formula  space group  case  functional  result
L10 titanium aluminide  -  -  PBEsol  density of states within about 0.2 eV of the Fermi energy 0.899 states/eV per atom; avg. Fermi velocity v_F 3.733 10⁵ m/s
PbSiCSn  Pmm2, no. 25  -  rSCAN  density of states within about 0.2 eV of the Fermi energy 0.269 states/eV per atom
RhCo  R-3m  -  LDA  density of states within about 0.2 eV of the Fermi energy 1.556 states/eV per atom; avg. Fermi velocity v_F 3.560 10⁵ m/s; DOS spin polarization near E_F -13.96 %; max. atomic spin moment m_s 1.733 μ_B
Ga2NbTi  Pmmm, no. 47  (001) biaxial strain, ε = -2.25%  revPBE  density of states within about 0.2 eV of the Fermi energy 0.449 states/eV per atom; avg. Fermi velocity v_F 5.073 10⁵ m/s
PtFe6Mn  P4/mmm, no. 123  -  PBEsol  density of states within about 0.2 eV of the Fermi energy 1.079 states/eV per atom; DOS spin polarization near E_F 17.28 %; max. atomic spin moment m_s 2.404 μ_B
RuTaBa2O6  P4/mmm, no. 123  -  rev-vdW-DF2  density of states within about 0.2 eV of the Fermi energy 0.350 states/eV per atom; DOS spin polarization near E_F -19.79 %; max. atomic spin moment m_s 0.580 μ_B
antiperovskite AlLa3N  -  -  PBE  density of states within about 0.2 eV of the Fermi energy 0.470 states/eV per atom
AlTa  Cmmm, no. 65  -  PBEsol  density of states within about 0.2 eV of the Fermi energy 0.455 states/eV per atom
Al5Ti3  Pmmm, no. 47  +1% uniaxial strain parallel to [100]  PBE  density of states within about 0.2 eV of the Fermi energy 0.590 states/eV per atom
NiPtFe2  P2/m, no. 10  +1.5% uniaxial strain parallel to [010]  LDA  density of states within about 0.2 eV of the Fermi energy 0.980 states/eV per atom; DOS spin polarization near E_F -47.44 %; max. atomic spin moment m_s 2.760 μ_B
Y2Sr2CP2  P-6m2, no. 187  uniaxial strain ∥ [1-100]: +3%, transverse dimensions constant  r2SCAN  density of states within about 0.2 eV of the Fermi energy 0.105 states/eV per atom
Ta2N  P-31m  -  LDA  density of states within about 0.2 eV of the Fermi energy 0.350 states/eV per atom